DFT results

According to rVV10, substitutional Sb on the Mo site (next to 4 S and 2 Se) in VMoS₃Se (space group P1) (substituted fraction x = 1/4) has a substitution energy of 4.13 eV. According to HSE06, the (001) surface of CuPtBiS3 (space group P212121) (6.2 Å film) has a CBM depth below vacuum of 4.07 eV. At the HSE06 level, Ir8Ag5Rh (space group Amm2) shows a density of states within about 0.4 eV of the Fermi energy of 0.608 states/eV per atom. At the HSE06 level, a (100) slab of silver mercury aluminum sulfide (AgHg₂AlS₄) (space group I-42m) (14.4 Å thick layer) shows a surface energy of 0.34 J/m^2.